Formula	Space group	System	Method	Distance between C and its 4 nearest P neighbours [Å]	Spring constant along the C–P axis for each of the 4 nearest P atoms [eV/Å²]
zinc-blende BP	F-43m, No. 216	C-for-B substitution (C<sub>B</sub>), charge state +1	DFT (r2SCAN)	1.93	6.4